First-principles data

BiSSbSeTe (space group Cm, no. 8) by r²SCAN+D3(BJ) => formation energy -0.3 eV per atom